Simulation summary

formula & symmetry & functional & result \\
\hline
monoclinic Li$_{2}$B$_{6}$O$_{9}$F$_{2}$ & Cc & an optimally tuned hybrid (PBE-based) & min. direct gap minus E$_{g}$ (optimally tuned hybrid DFT) 0.08 eV; optimally tuned short-range exact-exchange fraction 38.9 %; spread of the WF selected for tuning 0.81 Å² \\
orthorhombic BaTeI & Immm & an optimally tuned hybrid (PBE-based, with a spin-orbit correction) & min. direct gap minus E$_{g}$ (optimally tuned hybrid DFT) 0.24 eV \\